Calculated properties

Calculations on Sn2Pb3GeP6 (P31m) with r²SCAN+D3(BJ) (remark: doubtful: the cell and its end members may not have kept one structure) yield an alloy formation enthalpy from the P3m1 parent compounds PbSnP2 and PbGeP2 of -4.076 meV atom⁻¹.